{"compound": "CuNbF8", "space_group": "#4", "method": "r2SCAN+rVV10", "highest magnetic moment on any atom [Bohr magnetons]": 1.17, "magnetization [T]": 0.00, "energy gain of the FM state over the most stable alternative spin configuration [meV per magnetic atom]": -107}
{"compound": "Al3VO6", "space_group": "#148", "system": "(0001) surface plane", "method": "r2SCAN+U", "surface energy γ [J/m2]": 1.51}
{"compound": "ScIn22MoSe30S6", "space_group": "#8", "method": "r2SCAN+rVV10", "mass density [g/cm³]": 5.82, "energy relative to competing phases [meV per atom]": 94, "crystal binding energy relative to isolated atoms [eV per atom]": 3.47, "DOS at EF [per eV per atom]": 0.00}
{"compound": "ZrAs2", "space_group": "#62", "method": "r2SCAN", "compression modulus [GPa]": 117}
{"compound": "alpha-LiAlO2", "system": "neutral oxygen-site vacancy (V_O)", "method": "r2SCAN", "change in net magnetic moment per vacancy [Bohr magnetons]": 0.00}
{"compound": "Ba5Pt2Ga2O5", "space_group": "#123", "method": "r2SCAN", "mass density [g/cm³]": 7.56, "energy relative to competing phases [meV per atom]": 34, "crystal binding energy relative to isolated atoms [eV per atom]": 5.10, "DOS at EF [per eV per atom]": 0.11}
{"compound": "ordered Hg0.75Zn0.25F", "space_group": "#14", "method": "r2SCAN+rVV10", "E_f [eV per atom]": -1.65}
{"compound": "Mg2Zr", "space_group": "#164", "method": "PBEsol", "mass density [g/cm³]": 3.44, "energy relative to competing phases [meV per atom]": 35, "DOS at EF [per eV per atom]": 0.68}
{"compound": "K2HgB3CN2", "space_group": "#5", "system": "(001) surface plane", "method": "r2SCAN+rVV10", "surface energy γ [J/m2]": 0.32}
{"compound": "AgGa5Se8", "space_group": "#1", "method": "HSE06", "calculated VBM–CBM gap [eV]": 1.65}
{"compound": "Ag3PTe4", "space_group": "#31", "method": "r2SCAN+rVV10", "calculated VBM–CBM gap [eV]": 0.17}
{"compound": "DyRh2B2", "space_group": "#139", "method": "r2SCAN", "volume per atom [Å^3/atom]": 13.6}
{"compound": "Cs6SbTe5O11F7", "space_group": "#1", "method": "HSE06", "calculated VBM–CBM gap [eV]": 4.95}
{"compound": "Al2S3", "space_group": "R-3c", "system": "face: (0 1 2)", "method": "a search for surface states (r2SCAN)", "calculated total extent of surface states into the band gap [eV]": 0.04, "calculated energy by which filled surface states extend into the bandgap [eV]": 0.04, "calculated extent of unoccupied surface states into the band gap [eV]": 0.00}
{"compound": "Cu3Zn2Al", "space_group": "#164", "method": "r2SCAN", "shear modulus of elasticity [GPa]": 49, "tensile modulus [GPa]": 131}
{"compound": "Na2Li2ZnTeO6", "space_group": "C2/m", "method": "r2SCAN", "E_f [eV per atom]": -1.75}
{"compound": "Ti2GaO", "space_group": "#194", "method": "r2SCAN", "volume per atom [Å^3/atom]": 12.7}
{"compound": "AlVO4", "space_group": "#148", "method": "r2SCAN", "calculated minimum vertical gap between the valence and conduction bands [eV]": 3.24}
{"compound": "La2Hg5Sn3", "space_group": "#65", "system": "(010) surface plane", "method": "the study of adsorption in HSE06 (starting from r2SCAN's structures)", "O adsorption energy (HSE06) [eV]": 1.05}
{"compound": "WPd12", "space_group": "#204", "method": "r2SCAN", "E_f [eV per atom]": -0.01}
{"compound": "Ni13Pd2", "space_group": "#2", "method": "r2SCAN", "volume per atom [Å^3/atom]": 11.3}
{"compound": "K4NaCuO3", "space_group": "#71", "method": "r2SCAN+rVV10", "net spin moment [μB per atom]": 0.00}
{"compound": "Sc5SnB8Sb", "space_group": "#156", "method": "r2SCAN+rVV10", "volume per atom [Å^3/atom]": 12.7}
{"compound": "alpha-LaS2", "space_group": "P21/c", "method": "r2SCAN+rVV10", "mass density [g/cm³]": 4.88, "energy relative to competing phases [meV per atom]": -12, "crystal binding energy relative to isolated atoms [eV per atom]": 5.64, "experimental value": "LaS2 (cubic): density = 4.9 g/cm³ (theoretical density); LaS2 (phase not stated): cohesive energy = 377.81 kcal/mol"}
{"compound": "Cs4Te3Se", "space_group": "P2/m", "method": "G0W0 from r2SCAN (with r2SCAN's spin-orbit coupling added)", "calculated direct QP gap (G₀W₀+SOC) [eV]": 2.61, "calculated offset of the smallest direct gap above the band gap in G0W0 with SOC [eV]": 0.07}
{"compound": "BeWO4", "space_group": "#186", "method": "r2SCAN", "self-trapping energy EST of a hole [eV]": 0.42, "hole polaron level depth (ε_pol − E_VBM) [eV]": 1.13}
{"compound": "AgRh2Te4", "space_group": "#12", "method": "r2SCAN+rVV10", "E_f [eV per atom]": -0.34}
{"compound": "InMoO4(OH)", "space_group": "#2", "method": "HSE06+D3", "net spin moment [μB per atom]": 0.00}
{"compound": "Tl4BeAl4Si2S13", "space_group": "I-4c2", "method": "r2SCAN", "net spin moment [μB per atom]": 0.00}
{"compound": "OsAs2Se", "space_group": "#14", "method": "r2SCAN", "compression modulus [GPa]": 124}
{"compound": "BiIn2O2F5", "space_group": "Pnma", "method": "r2SCAN+rVV10", "net spin moment [μB per atom]": 0.00}
{"compound": "ScInAl2O6", "space_group": "#164", "method": "r2SCAN", "volume per atom [Å^3/atom]": 10.6}